crystal & symmetry & system & theory & average nearest-neighbor outward relaxation at the defect site [Å] & maximum atomic displacement in the host lattice [Å] \\
\hline
LaPt3PdB & P-31m & neutral Pt-on-B antisite, 36-atom cell & DFT (r2SCAN) & 0.304 & 0.347 \\